First-principles data

compound	symmetry	system	method	result
AlAs₄GaIn₂	P4̄2m	+1.6% uniaxial strain parallel to [001]	GGA-PBEsol	wavenumber of the lowest-lying optical phonon at the Brillouin zone centre (negative if imaginary) 49.01 cm-1
AlNbO₆Pb₂	Pmm2	biaxial ε∥ = +0.75%, (001) plane	HSE06@PBE	computed minimum direct band gap 2.582 eV